DFT results

Within PBE, B2 W0.5Mo0.5 is found to have a density of states within about 0.2 eV of the Fermi level of 0.535 states/eV per atom.

Within PBE, Sr2CeWS6 (P4/mmm, no. 123) (8 GPa) (remark: doubtful) is found to have a density of states within about 0.2 eV of the Fermi level of 0.384 states/eV per atom and a largest spin moment on one atom of 0.000 μB.

NiAs-type VP (P63/mmc) was studied in r2SCAN, where its density of states within about 0.2 eV of the Fermi level equals 0.616 states/eV per atom.

TiMoSe2Te2 (P-6m2) (-1.6% biaxial strain in the (0001) plane) was studied in LDA, where its density of states within about 0.2 eV of the Fermi level equals 0.631 states/eV per atom.